* H-loss step SiHBr2* → SiBr2* + H* on the ScSi(010) slab (Sc/Si-terminated, bulk cell edges c < a < b): harmonic transition-state theory on r2SCAN+rVV10//rev-vdW-DF2 (remark: the same calculation in rev-vdW-DF2 missed its lab check on barriers; only an estimate, as no saddle converged) log10 kb (s⁻¹ per site, unit coverages) at 300 °C 8.7